DFT results

Compound, Space group, Case, Method, Result
SnSi₂O₆, #15, F in an interstitial position (Fᵢ), "the study of a defect (r2SCAN, against HSE06's band edges, with one trapped carrier's self-interaction removed)", "defect formation energy at mid-gap under the most favorable growth conditions 2.34 eV; formation energy of the interstitial with the Fermi level at midgap, referenced to the pure element -0.20 eV"
HfIrSn, #189, -, r2SCAN, degree of current spin polarization (negative when minority-spin dominated) 0.00 %; min. plasma freq. over all directions 0.84 eV; plasma frequency maximized over polarization directions 5.00 eV; ρλ figure of merit 36.5 10⁻¹⁶ Ω m²; (ρλ)_min (best transport axis) 13.3 10⁻¹⁶ Ω m²; ρλ along the worst axis 297.3 10⁻¹⁶ Ω m²
Zr₉SnO₂₀, #12, -, r2SCAN, bulk modulus B0 212 GPa
Mg₄Ni, #87, -, revTPSS, net magnetization 0.00 Bohr magnetons per atom